Computed values

Within DFT-PBEsol, Cs2KRuH6 (Fm-3m) (remark: without LO-TO splitting) is found to have a highest Γ-point phonon frequency of 1786 cm^-1.

When SrF2 (Fm-3m) is measured, the thermal conductivity is 8.3 W/(m K) (cubic, single crystal, 300 K). cubic SrF2 (Fm-3m) was studied in DFT-PBEsol, where its directionally averaged lattice thermal conductivity κ_L at 300 K equals 8.031 W/m-K and its average κ_L at 300 K (isotopically pure) equals 8.042 W/m-K.

Within DFT-PBEsol, HfZr2AlC4 (Pmmm) is found to have a heat of formation of -0.47 eV atom⁻¹.

Within r2SCAN+rVV10, LiRh (P-6m2) is found to have a N(E) within ~0.2 eV of E_F of 0.806 states/eV per atom.

W2TaAl3 (Cmmm) was studied in DFT-PBEsol, where its Debye temperature (elastic) equals 373.6 K.

Within DFT-PBEsol, ScAlN2 (R3m) (P = 6 GPa) (remark: without LO-TO splitting) is found to have a highest Γ-point phonon frequency of 718 cm^-1.

BaZrN2 (P4/nmm) (P = 12 GPa) was studied in BLYP, where its minimum optical phonon frequency ω_min at the Γ point (imaginary modes negative) equals 87.55 cm^-1.

Within DFT-r2SCAN, Li2PtSb (F-43m) is found to have a theoretical E_gap of 0.00 eV.

Within r2SCAN+rVV10, SnBi4Se7 (P-3m1) is found to have an electron effective mass of 0.17 m₀.

Experimentally, Na2TeO4 (phase not stated) has a formation enthalpy of -1270.7 kJ/mol (298 K). Within DFT-PBEsol, Na2TeO4 (I-42m) is found to have a heat of formation of -1.36 eV atom⁻¹.

Within DFT-PBEsol, LaHgSi (I4_1md) is found to have a heat of formation of -0.60 eV atom⁻¹.

Within DFT-PBEsol, Ni4ZnAl3 (P4/mmm) is found to have a cell volume per atom of 11.7 Å^3/atom.

CrCuTe4 (P2/m) (using the CrAuTe4 cell parameters) was studied in DFT-PBEsol, where its N(E) within ~0.2 eV of E_F equals 0.389 states/eV per atom, its spin polarisation near the Fermi level equals -31.00 % and its maximum local spin moment equals 2.797 μ_B.

Within rev-vdW-DF2, CS2 (Cmce) (at 6 GPa) is found to have a theoretical direct band gap of 1.784 eV.

Be2CdZnTe2Se2 (Pmm2) was studied in DFT-PBEsol (remark: doubtful), where its mean high-frequency relative permittivity equals 7.707 and its orientationally averaged refractive index in the long-wavelength limit equals 2.776.

ZrNbTi2Si4 (Pm) was studied in DFT-PBEsol, where its cell volume per atom equals 15.4 Å^3/atom.